Simulation summary

compound; space group; case; method; remark; result; observed
VTiC2; R-3m; -; PBEsol; doubtful: it includes the strain energy of another functional's geometry; ΔHf -0.78 eV/atom; -
Mn2CuCoSn2; P-6m2; -; PBE; -; "volumetric mass density 8.408 g/cm3; average nearest-neighbor distance 2.595 Å; cell parameter a 4.402 Å; c-axis length 5.528 Å; mean Sn–neighbor distance (11 nearest neighbors) 2.774 Å"; -
TiSe2; -; 2D form, bilayer, 180° twist, Se on top of Se; WC; -; VBM depth below vacuum 5.97 eV; -
MoSe2; -; 2D form, bilayer, 180° twist, Se above a hollow site; PBE; -; electron affinity χ 3.91 eV; -
ZrSSe; -; 2D form, bilayer, 0° twist, S atop Se; PBE+D3(BJ); -; "cell parameter a 3.697 Å; average nearest-neighbor distance 2.601 Å; separation of the outermost nuclei along the surface normal 9.526 Å; centre-to-centre interlayer spacing 6.474 Å"; -
InSe; -; 2D form, bilayer, one layer rotated by 180°, Se directly above In; HSE06; -; electron affinity χ 4.27 eV; -
MoS2; -; 2D form, bilayer, one layer rotated by 180°, S directly above Mo; SevenNet-0+D3(BJ) (machine-learned potential); -; bilayer E_bind per unit area 0.533 J m⁻²; -
CdMgZn2Se2S2; P3m1; 4 + 4 superlattice; PBE+D3(BJ); -; hole eff. mass (directional harmonic avg.) 0.426 m₀; -
PtClBr; -; 2D form; PW91; -; DOS near EF (about ±0.2 eV) 2.100 states/eV per atom; -
Ge2SnSiO8; P1; superlattice, 1/1 stacking; HSE03; -; calculated band gap Eg 4.55 eV; -
In2SeS; -; 2D form, bilayer, 0° twist, Se atop S; r2SCAN+D4; doubtful; electron affinity χ 4.64 eV; -
ScInB2O6; R32; superlattice, 2/2 stacking; LDA; -; calculated band gap Eg 3.55 eV; -
KLiNb2O6; R3; -; r2SCAN+D3(BJ)-ATM; -; average volume per atom 12.4 Å3/atom; -
ZrNbHfCN2; P4/mmm; superlattice, 1/1 stacking; LDA; -; DOS near EF (about ±0.4 eV) 0.335 states/eV per atom; -
rock-salt LiCl; Fm-3m; -; PBEsol; -; calculated band gap Eg 6.06 eV; band gap = 9.33 eV
NiFe; P-6m2; -; PBEsol; -; "DOS near EF (about ±0.4 eV) 1.062 states/eV per atom; spin polarization near the Fermi level -31.46 %; largest on-site spin moment 2.368 μ_B"; Fe0.5Ni0.5 (alloy, Fm-3m): ordered moment = 2.54 μB (single crystal, for Fe, 300 K, disordered, neutron scattering)
GeZnO2; P4mm; -; rev-vdW-DF2; -; electron band mass 0.88 m₀; -
CoPd2Ni2; R3m; -; PBEsol; -; "volumetric mass density 10.53 g/cm3; average nearest-neighbor distance 2.526 Å; cell parameter a 2.612 Å; c-axis length 31.18 Å; mean Pd–neighbor distance (12 nearest neighbors) 2.610 Å"; -
CdMgO2; P-4m2; -; PBEsol; -; "single-crystal elastic constant C33 133.1 GPa; single-crystal elastic constant C44 45.32 GPa; max. Γ phonon freq. (computed cell) 504.6 cm^-1; Hill-averaged Poisson ratio 0.381; longitudinal acoustic velocity (polycrystalline average) 5.445 km/s; isotropic aggregate VS 2.384 km/s"; -
HfZrTi2Si2Ge2; Pm; superlattice, 1/1 stacking; PBE; -; average volume per atom 16.9 Å3/atom; -
PtSe2; -; 2D form; SCAN; -; calculated minimum vertical band gap 1.867 eV; -
MgCuO2; P-6m2; -; PBEsol; -; ΔHf -1.65 eV/atom; -
Cd2ZnHgS2Se2; R3m; 1 + 1 superlattice; Stillinger-Weber (force field); -; incompressibility 63 GPa; -
PdPtNi2Zn4; Pmmm; superlattice, 1/1 stacking; PBE; -; average volume per atom 13.3 Å3/atom; -
WMoSe4; P-6m2; -; rev-vdW-DF2; -; "cell parameter a 3.301 Å; c-axis length 13.14 Å; volumetric mass density 7.981 g/cm3; average nearest-neighbor distance 2.535 Å; mean Se–neighbor distance (3 nearest neighbors) 2.535 Å"; -
CoBr2; -; 2D form; vdW-DF2; -; electron affinity χ 5.84 eV; -
BaTiO3; Amm2; -; GLLB-SC; -; calculated band gap Eg 4.13 eV; BaTiO3 (tetragonal, P4mm): band gap = 3.3 eV
HfCrCN; P3m1; -; MACE-MPA-0 (machine-learned potential); not the ground state; incompressibility 140 GPa; -
Co2GeSi; Pmn2_1; -; PBE; -; "volumetric mass density 7.310 g/cm3; average nearest-neighbor distance 2.312 Å; cell parameter a 2.999 Å; length of lattice vector b 5.462 Å; c-axis length 6.063 Å; mean Co–neighbor distance (10 nearest neighbors) 2.548 Å"; -
BiSbSeTe2; -; 2D form, bilayer, 0° twist, Te atop Se; HSE06; doubtful; VBM depth below vacuum 5.02 eV; -
TiCoSi; Pnma; -; r2SCAN; -; DOS near EF (about ±0.4 eV) 0.714 states/eV per atom; -
Ge2Sb2S5; -; 2D form, bilayer, parallel stacking, S above subsurface S; rev-vdW-DF2; -; electron affinity χ 5.10 eV; -